Calculations on an N atom (bonded to H, C and Si, and to Al of the surface; one of 2 alike) of intact adsorbed SiH2(NHtBu)2 on clean α-Al2O3(0001) (0.73 nm⁻² coverage) with r2SCAN on r2SCAN+rVV10 geometries (remark: partly dissociated, with a bond stretched by over 18%; a bond of the surface opens) yield a N Bader charge (ground state) of -1.58 e, a final-state Bader charge of N, including the core-hole charge of -1.38 e, a screening electrons gained by the adsorbate with the core hole (Bader count, which overstates charge transfer) of 0.13 and a spread of the N 1s initial-state shifts across like atoms (highest minus lowest) of 0.15 eV.
Calculations on the Si_B–V_N pair in c-BN (charge +2, atom: N with 3 B at 1.56 to 1.59 Å and 1 Si at 1.74 Å, 1.7 Å from the defect) with r2SCAN (remark: the vacancy's electrons may be shared out unevenly) yield a net Bader charge on N in the ground state of -2.23 e and a N Bader charge variation ΔQ with respect to the perfect lattice of -0.04 e.
With r2SCAN, we obtain for the V_O–V_Si pair in Si2N2O [Cmc21] (q = -2) (remark: the vacancy's electrons may be shared out unevenly) a q_Bader(N) averaged over 2 atoms 2.2 Å from the defect center of -2.21 e, a Bader charge on a single N atom at 2.3 Å from the defect centre of -2.21 e, a Bader charge on a single Si atom at 2.8 Å from the defect centre of 2.95 e, a Bader charge on a single Si atom at 3.0 Å from the defect centre of 3.10 e, a q_Bader(Si) averaged over 2 atoms 3.2 Å from the defect center of 3.10 e and a q_Bader(N) averaged over 3 atoms 3.3 Å from the defect center of -2.29 e.
Calculations on a surface N atom (bonded to 6 Ta; 2.7 Å below the surface's top heavy atom; one of 12 alike) of θ-TaN(0001), with a full layer of NH in the places of the next N with r2SCAN on r2SCAN+rVV10 geometries (remark: an idealized termination) yield a N Bader charge (ground state) of -1.63 e and a final-state Bader charge of N, including the core-hole charge of -1.36 e.
With r2SCAN on r2SCAN+rVV10 geometries, we obtain for an N atom (bonded to 2 C and Hf) of intact adsorbed HfCp(NMe2)3 on bare Si(100) slab with p(2×2) dimer buckling (0.85 nm⁻² coverage) (remark: partly dissociated, with a bond stretched by over 18%) a N Bader charge (ground state) of -1.24 e, a final-state Bader charge of N, including the core-hole charge of -1.19 e and a screening electrons gained by the adsorbate with the core hole (Bader count, which overstates charge transfer) of 0.28.
Calculations on the N_i–N_i pair in wurtzite AlN (charge +2, atom: N with 2 N at 1.28 to 1.37 Å and 1 Al at 1.87 Å, part of the defect) with r2SCAN yield a net Bader charge on N in the ground state of -0.40 e and a N Bader charge variation ΔQ with respect to the perfect lattice of 2.00 e.
Calculations on an N atom (in N2, which has no bond to the surface; bonded to N; accepting an H bond from O; one of 2 alike) of reacted N2O (split into N2 (with no bond to the surface) and OH (with H from the slab, on Si)) on 4H-SiC(0001) with a full monolayer of hydrogen atop the surface silicon atoms (1.02 nm⁻² coverage) with r2SCAN on r2SCAN+rVV10 geometries (remark: other products may be lower; less sure, as electrons probably drifted into a level that the hole pulls down; a charge-transfer final state, so the main line may lie higher) yield a final-state Bader charge of N, including the core-hole charge of -0.60 e and a screening electrons gained by the adsorbate with the core hole (Bader count, which overstates charge transfer) of 0.50.
Calculations on a surface N atom (bonded to 2 H and Si, and to Cl of the adsorbate; level with the adsorbate-free surface's top heavy atom) beside intact adsorbed ClF3 on β-Si3N4(0001) surface with 6.0 NH2 and 6.0 NH groups per nm² (0.67 nm⁻² coverage) with r2SCAN on r2SCAN+rVV10 geometries (remark: at best metastable, as a reacted form is lower) yield a N Bader charge (ground state) of -1.35 e and a final-state Bader charge of N, including the core-hole charge of -1.35 e.